{"formula": "C11H11N5O5", "sg": "P-1", "xc": "r2SCAN+rVV10", "H–N nearest-neighbor distance [angstrom]": 1.01, "H–O nearest-neighbor distance [angstrom]": 1.04, "C–H nearest-neighbor distance [angstrom]": 1.08, "C–O nearest-neighbor distance [angstrom]": 1.23, "O–N nearest-neighbor distance [angstrom]": 1.23, "C–N nearest-neighbor distance [angstrom]": 1.32}
{"formula": "BiCuSnS4", "sg": "Imma", "xc": "r2SCAN", "interband absorption onset energy [eV]": 0.56, "fraction of incident sunlight absorbed by an opaque specimen [%]": 67, "visible transmittance T_vis at a film thickness of 10 nm [%]": 55, "width of the photon-energy range with hyperbolic dispersion [eV]": 0.00, "average interband ε₂ between 800 and 2500 nm": 4.6}
{"formula": "γ-NaFeO2", "xc": "HSE06", "magnitude of the largest Fe magnetic moment within atomic spheres [Bohr magnetons]": 3.75, "experiment": "NaFeO2 (β, Pna21): ordered moment = 4.2 μB (for Fe, 290 K)"}
{"formula": "La3PtN", "sg": "Pnma", "xc": "r2SCAN", "reflectance at a wavelength of 450 nm [%]": 27, "reflectance at a wavelength of 550 nm [%]": 45, "reflectance at a wavelength of 633 nm [%]": 51, "reflectance at a wavelength of 650 nm [%]": 52}